the surface reaction C5H5* + O* → cyclo[CCHCHCHCH]* + OH* over Ru(0001) was studied in rev-vdW-DF2, where its C–H distance in the transition state, breaking bond equals 1.55 Å, its TS H···O distance (bond formation) equals 1.18 Å, its transition-state imaginary-mode wavenumber with immobile slab atoms, sign dropped equals 1293 cm^-1, its net Bader charge of the adsorbate at the transition state equals -1.11 e and its ΔZPE‡ (forward) equals -0.16 eV.
single Re atom on freestanding 1T-SnS2 monolayer with two S vacancies at nearest sites on opposite faces was studied in rev-vdW-DF2 on r2SCAN+rVV10 geometries (remark: the same calculation in r2SCAN+rVV10 missed its lab check), where its energy at the global minimum site vs. adatom on the pristine sheet equals -0.94 eV.
An ordered alloy formed by replacing 1 out of every 8 Al atoms with Sc in AlN (P63mc, No. 186) (wurtzite, charge-neutral Al7ScN8 supercell, space group P3m1, uniaxial tension along [0001], other stress components relaxed) was studied in RPBE (remark: not checked against measurements; earlier instabilities weren't tested), where its ideal tensile strength σ_ideal at the first Cauchy stress maximum equals 30.2 GPa, its critical engineering strain εc at peak tensile stress equals 14.3 % and its relative change in ideal tensile strength (ITS) compared with the undoped material equals -15.1 %.
Within ωB97M-V/SMD//B3LYP-D4, Si–Si hydrolysis of SiH(SiH3)2-SiH3 (silicon cluster model, aqueous, H3PO4-assisted) (3 extra explicit H2O, [etchant] = 1 M, associative pathway) (remark: this method missed its lab check; in ωB97M-V/SMD it lies below a neighboring minimum, so is no barrier from that side) is found to have a free energy of activation from the separated reactants to the first transition state at 25 °C (Si–O bond formation with 2 hydrogen transfers) of 141.2 kJ/mol.
An O atom (bonded to C and Si, and to Hf of the surface) of intact adsorbed SiMe3(OMe) on amorphous HfO2 with 6.7 OH per nm² (coverage 0.84 per nm²) was studied in r2SCAN ΔSCF on r2SCAN+rVV10 geometries (remark: not checked against measurements; one small patch, and a learned potential made the glass), where its core-level O 1s binding-energy shift (relative to O bonded to C and Si in gaseous SiMe3(OMe)) equals -0.23 eV, its initial-state part of the O 1s shift (relative to O bonded to C and Si in gaseous SiMe3(OMe)) equals 1.21 eV and its final-state (screening) part of the O 1s shift (relative to O bonded to C and Si in gaseous SiMe3(OMe)) equals -1.44 eV.
Within transition-state theory with Eckart tunneling on ωB97M-V//ωB97X-D3(BJ), the gas-phase silylation Ni(CH2CHCH2)Cp + SiH4 → Ni(CH2CHCH2)(SiH3) + CpH (remark: not checked against measurements; part of the path wasn't followed, so the barrier may be higher) is found to have a log10 of the fraction of collisions leading to reaction at 100 °C (high-pressure limit) of -21.3, a log10 of the fraction of collisions leading to reaction at 200 °C (high-pressure limit) of -17.6, a log10 of the fraction of collisions leading to reaction at 300 °C (high-pressure limit) of -15.2 and a log10 of the fraction of collisions leading to reaction at 400 °C (high-pressure limit) of -13.5.
the aqueous cleavage of the Si-N bond of Si(NH2)F2-NHSiH3 (a cluster model of silicon nitride) by H3PO4 (3 further explicit waters, etchant at 1 mol/L, associative path) was studied in ωB97M-V/C-PCM//B3LYP-D4 (remark: this method missed its lab check; the vibrations don't confirm a saddle), where its G_rel of the 1st TS (forming Si–O bond, 25 °C, zero at separated reactants) equals 36.6 kJ/mol.
Within r2SCAN+rVV10//rev-vdW-DF2, the elementary step Al(CH3)3* + ScI3* → Al(CH3)3I* + ScI2* on Al/Sc-terminated Al3Sc(111) (remark: this method puts whole depositions too far uphill; an adsorbate has partly split) is found to have a surface reaction energy ΔE, each adsorbate in its own cell of 1.06 eV.
A manganese-on-gallium substitution (Mn_Ga) in alpha-Ga2O3 was studied in DD-RSH-CAM (remark: this method missed its lab check), where its lower end of the stable charge-state range equals -1 e.
an interstitial N2 molecule in amorphous In-Zn oxide (In:Zn = 5:1) (at a site beside a void where it rests at charge 0 as an N2 molecule, with N bonded to In at 2.53 Å, and N bonded to In at 2.57 Å, Fermi level at the conduction band minimum, against N2 gas) was studied in HSE06 (remark: a learned potential made the glass; not checked against measurements; without dispersion; one site in one model; includes a lasting rearrangement of the glass), where its energy required to form the defect in charge state 0 equals 1.43 eV.
An O atom (bonded to 3 In; 3.99 Å from the defect) at an O vacancy holding one H (charge +1; as H on metal; the missing O was bonded to 3 In and 1 Ga; nearest metals Ga at 1.9 Å, In at 2.2 Å, In at 2.4 Å, In at 2.5 Å and Ga at 3.4 Å) in amorphous In-Ga-Zn oxide (In:Ga:Zn = 2:1:2) was studied in r2SCAN (remark: not checked against measurements; a learned potential made the glass; without the cell's charged background, about 0.2 eV higher per unit of positive charge; with the core hole its sign may differ), where its initial-state contribution to the O 1s binding energy shift from the average over O atoms in the defect-free film equals -0.03 eV and its initial-state O 1s core-level binding energy shift relative to the same atom in the defect-free structure equals 0.05 eV.
one added water molecule (whole or as two hydroxyls) in amorphous In-Zn oxide (In:Zn = 2:1) (at a site beside a void where it rests at charge 0 as two hydroxyls, with O bonded to Zn at 1.99 Å, In at 2.29 Å, In at 2.33 Å, and O bonded to Zn at 1.94 Å, Zn at 2.06 Å, In at 2.37 Å, Fermi level at the conduction band minimum, against water vapour) was studied in HISS (remark: a learned potential made the glass; not checked against measurements, and a related check on crystals missed; without dispersion; one site in one model; includes a lasting rearrangement of the glass), where its energy required to form the defect in charge state 0 equals -1.29 eV.
Within scalar-relativistic r2SCAN, the Tc + Ag system (two neutral atoms in free space) (lab energies for Tc on stationary Ag, classical scattering off the repulsive wall of the lowest electronic state found) (remark: not checked against measurements) is found to have a nuclear stopping cross section at 191 eV of 461 eV Å², a nuclear stopping cross section at 572 eV of 890 eV Å², a nuclear stopping cross section at 1908 eV of 1730 eV Å² and a nuclear stopping cross section at 5723 eV of 2840 eV Å².
the aqueous oxidation of the Si-H bond of Si(NH2)3-H (a cluster model of hydrogen-rich nitride or polysilazane) by H2O2 (stepwise oxidation mechanism, 3 additional explicit waters, etchant concentration 1 mol/L) was studied in LC-ωPBE-D3(BJ)/SMD//B3LYP-D4 (remark: this method missed its lab check; probably overstates the barrier, as another protonated group would leave first), where its Gibbs energy of activation at 25 °C taken as the largest increase from the reactants or any preceding minimum equals 70.0 kJ/mol and its log10 of the pseudo-first-order Eyring rate constant per bond in s⁻¹ at 25 °C and 1 mol/L etchant equals 0.5.
Within LAK ΔSCF on r2SCAN geometries, a Zn atom (with a share of the trapped electrons; neighbours O at 1.87, 2.00 and 2.49 Å; nearest metal Zn at 2.48 Å; 1.58 Å from the defect) at an O vacancy holding one H (charge -1; as H on metal; the missing O was bonded to 1 In, 1 Ga and 2 Zn; nearest metals Zn at 1.6 Å, In at 1.6 Å, Zn at 2.1 Å, Zn at 2.4 Å and Ga at 2.9 Å) in amorphous mixed oxide of indium, gallium and zinc in the atomic proportions 1:1:4 (remark: not checked against measurements; a learned potential made the glass; it may ionize in a larger cell; metals trap two of the electrons, and in HSE06 such forms are almost never as stable as charge +1; without the cell's charged background, about 0.2 eV higher per unit of positive charge) is found to have a ΔBE(Zn 2p) relative to the Zn mean in the defect-free film of 0.01 eV.
Within optB88-vdW//r2SCAN+rVV10, the reaction N-H* + PCl3 → N-PCl2* + HCl on a-Si2N2O with NH2, OH and NH surface densities of 1.7, 3.4 and 3.4 nm⁻² (1.18 nm² supercell) (remark: not checked against measurements; its edge-sharing tetrahedra may be unusually reactive; one patch of a glass that a learned potential made; the adsorbed by-product has given its proton to another atom; the slab has a lower form) is found to have a ΔE_rxn (separated reactants → adsorbed products) of -0.99 eV and a by-product desorption energy of 0.76 eV.
Within harmonic transition-state theory on optB88-vdW//rev-vdW-DF2, the reaction AlCpCl2* → AlCpCl* + Cl* on Al-terminated γ-TiAl(110) (remark: the same calculation in rev-vdW-DF2 missed its lab check on barriers) is found to have a log10 kf(200 °C) in s⁻¹ of 11.4, a log10 kf(300 °C) in s⁻¹ of 11.7, a log10 kf(400 °C) in s⁻¹ of 11.8, a log10(k_rev/s⁻¹) at 300 °C, per site at unit coverages of 12.6 and a log10 of the probability of reaction per surface impingement from the gas at 300 °C of 0.0.
the gas-phase oxidative addition Rh(C2H4)(acac) + SiH2Cl2 → Rh(SiH2Cl)(C2H4)(acac)Cl (acac: acetylacetonate) was studied in ωB97X-D3(BJ), where its entropy of activation at 298 K with respect to the free reactants (singlet channel, 1 bar standard state) equals -192.8 J/(mol K) and its change in zero-point energy on going from the free reactants to the singlet transition state equals 5.4 kJ/mol.
an added gallium atom in borosilicate glass with B:Si = 4:15 (charge state +1, averaged over cells) was studied in r2SCAN (remark: the glass is a bond-switching model), where its Bader charge of Ga at the transition state of migration equals 0.86 e, its M_tot at the migration TS equals 0 μB, its distance from Ga to its nearest atom at the transition state of migration equals 2.31 Å and its strain energy of the glass at the transition state of migration equals 0.48 eV.
A germanium-on-nitrogen substitution (Ge_N) in wurtzite GaN (charge +1, spin 1, about C3v symmetry, nucleus: Ga with 3 N at 1.90 to 1.92 Å and 1 Ge at 2.35 Å, 2.35 Å from the atom with the most spin, mean of 3 alike) was studied in HSE06, where its nuclear quadrupole coupling constant (NQCC) of gallium-69 equals 39.7 MHz, its nuclear quadrupole coupling asymmetry η equals 0.21, its site spin magnetisation (Voronoi-cell integration) equals 0.135 electrons, its l = 0 projected spin population in the atom's PAW sphere equals 0.004 electrons, its integrated p spin density inside the atomic PAW sphere equals 0.071 electrons and its d-projected spin magnetization within the atom's PAW sphere equals 0.023 electrons.
A copper-on-lead substitution (Cu_Pb) in Pb2ZrTiO6 (R3m, No. 160) (lattice site of multiplicity 3 and Wyckoff letter a, bonded to 9 O, bond lengths averaging 2.77 Å) was studied in r2SCAN with HSE06 band edges (remark: a charge may not be stable; such peaks were too low in GaN; this method missed its lab check on levels), where its luminescence band maximum for radiative capture of a hole by the defect with charge -1 equals 0.84 eV.
Within rev-vdW-DF2//r2SCAN+rVV10, the reaction MoF6 → MoF5* + F* at a full inhibitor layer of butylphosphonic acid (bound by BuPO3H2 + OH* → PC4H10O3* + H2O; 5.4 per nm²), less one molecule per cell, on a-Al2O3 slab with 7.2 surface OH per nm² (1.11 nm² supercell) (remark: not checked against measurements; a higher saddle may lie on the way; an unconfirmed saddle; one patch of a glass that a learned potential made; the reference layer relaxed to a lower form; the slab has a lower form) is found to have an apparent activation energy relative to the separated reactants of 0.59 eV, an activation energy from the adsorbed state of 1.23 eV and a change in transition-state energy on inhibition, inhibited minus uninhibited, most favourable site on each surface of 2.02 eV.
The reaction Ru(tmm)(CO)3 → C7H5O3Ru* + H* (by C-H scission; Ru(tmm)(CO)3 = tricarbonyl(trimethylenemethane)ruthenium) at a full inhibitor layer of (dimethylamino)trimethylsilane (bound by SiMe3(NMe2) → SiC5H14N* + ½ H2; 2.0 per nm²) on bare W(110) surface (1.48 nm² supercell) was studied in r2SCAN+rVV10, where its length of the reacting C–H bond in the transition-state structure equals 1.48 Å, its length of the reacting H–W bond in the transition-state structure equals 1.86 Å and its length of the reacting C–W bond in the transition-state structure equals 2.29 Å.
the Ar + Sb system (two neutral atoms in free space) (lowest-energy state found, zero impact parameter, as a function of c.m. collision energy) was studied in scalar-relativistic MP2 (remark: not checked against measurements), where its distance of closest approach at 1000 eV equals 0.596 Å and its distance of closest approach at 3000 eV equals 0.4015 Å.
an ABC thermal ALD process for Ir on Ir(111) (A = Ir(C2H4)2(acac), B = CH3CH2I, C = H2) (doses: 10 Pa for 2 s then 100 Pa for 10 s then 100 Pa for 10 s, with 5 s purges, acac: acetylacetonate) was studied in a mean-field microkinetic model on optB88-vdW//rev-vdW-DF2 (worse than guessing on published processes) (remark: this model missed its lab check; the model has no sink for the precursor's carbon, so any that stays limits growth; unlimited, CVD-like growth from an endless supply of gas, with solid C favoured), where its net GPC (Ir, 400 °C) equals 3.3 atoms/nm².
Within PBEsol ΔSCF on r2SCAN+rVV10 geometries, a surface Ru atom (bonded to 6 Al and 4 Ru, and to S of the adsorbate; 0.1 Å above the adsorbate-free surface's top heavy atom; one of 2 alike) beside intact adsorbed BuSH on bare (110) face of RuAl (coverage = 1.00/nm2) (remark: its lab check passed, but had no case like this; at best metastable, as a reacted form is lower) is found to have a Ru 3d5/2 core-level shift with respect to the substrate line of 0.20 eV.
V_Si near the interface of a pseudomorphic Si0.75Ge0.25 epilayer on Si(001) (3.4 Å on the Si side of interface 1, site bonded to 4 Si atoms) was studied in HISS (remark: one site in one model; the same calculation in HSE06 missed its lab check), where its defect transition level (-1/-2) above EV of Si0.75Ge0.25 equals 0.93 eV.
Al substituting for Cu at the coincidence interface of Al-terminated θ-CuAl2(001) with O-terminated α-quartz SiO2(0001) (antisite at an Cu site, 2.1 Å from the interface plane, 1.08 nm² of interface per antisite, matching 3:5 surface unit cells, rotated 15°, SiO2 at 3.5% and -0.4% strain) was studied in r2SCAN (remark: not checked against measurements; an idealized interface, with no sites tried inside the SiO2; the partner has distorted), where its solute segregation energy, referenced to a substitutional site in bulk CuAl2 (negative values favour segregation) equals -0.13 eV.
An iron-on-carbon substitution (Fe_C) in beta-SiC (q = +1, S = 1/2, Fe displaced into an interstitial-vacancy-like configuration, defect density 1e20 cm⁻³, without electron-phonon scattering) was studied in HSE06 (partly with r2SCAN force constants) + T-matrix and Boltzmann transport (remark: the same calculation in r2SCAN missed its lab check on dopants that give free carriers; the defect's scattering is probably a little low; leaves out scattering by the defect's spin or reorientation; may not be converged in the phonon mesh; from a small supercell, whose images affect the defect strongly), where its lattice thermal conductivity κL at room temperature including only the force-constant perturbation of the defect equals 205 W/mK.
Within r2SCAN+rVV10, Si(nPr)(OMe)3 adsorbed on amorphous SiO2 with 4.1 F per nm² (coverage 0.69 per nm², intact) (remark: one small patch, and a learned potential made the glass; the surface is metastable, as it has a lower form) is found to have a surface deformation energy of 0.08 eV, an E(adsorbate in adsorbed geometry) − E(relaxed free adsorbate) of 0.06 eV, an interaction energy of the deformed adsorbate and surface of -0.98 eV and a nonlocal dispersion component of E_ads of -0.65 eV.
Within RPBE on r2SCAN+rVV10 geometries, Co (single atom) / free-standing pristine 1L 1T-ZrS2 (remark: the same calculation in r2SCAN+rVV10 missed its lab check) is found to have a binding energy at the global-minimum site with respect to the free atom, positive if bound of 3.35 eV and a transition-state energy for penetration relative to the free atom of -1.37 eV.
the Ne + V system (two neutral atoms in free space) (lowest-energy state found, zero impact parameter, as a function of c.m. collision energy) was studied in scalar-relativistic ωB97M-V (remark: not checked against measurements), where its distance of closest approach at 1 eV equals 1.847 Å, its distance of closest approach at 3 eV equals 1.599 Å, its distance of closest approach at 10 eV equals 1.343 Å, its distance of closest approach at 30 eV equals 1.102 Å, its distance of closest approach at 100 eV equals 0.810 Å and its distance of closest approach at 300 eV equals 0.587 Å.